- intermetallic RhAl (space group Pm-3m, cubic), solute La atoms, rich limits set by the pure elements or spontaneous vacancies, ignoring other compounds: RPBE on r2SCAN geometries (remark: the same calculation in r2SCAN missed its lab check; this route is in doubt) Q (V_Al mechanism, equilibrium, Rh-rich, from the most stable site) 1.49 eV, activation energy for Al-vacancy-mediated diffusion at equilibrium under Al-rich conditions, referenced to the most stable site 3.08 eV
- intermetallic AuAl2 (space group Fm-3m, cubic), solute Y atoms, rich limits set by the pure elements or spontaneous vacancies, ignoring other compounds: r2SCAN meta-GGA (remark: this method missed its lab check; may not be converged with the cell's size; this route is in doubt) Q (V_Al mechanism, equilibrium, Au-rich, from the most stable site) 1.68 eV, activation energy for Al-vacancy-mediated diffusion at equilibrium under Al-rich conditions, referenced to the most stable site 2.41 eV
- intermetallic NbAl3 (space group I4/mmm, tetragonal), solute Ca atoms, rich limits set by the pure elements or spontaneous vacancies, ignoring other compounds: PBEsol on r2SCAN geometries (remark: the same calculation in r2SCAN missed its lab check) Q (V_Al mechanism, equilibrium, Nb-rich, from the most stable site) 3.07 eV, activation energy for Al-vacancy-mediated diffusion at equilibrium under Al-rich conditions, referenced to the most stable site 5.37 eV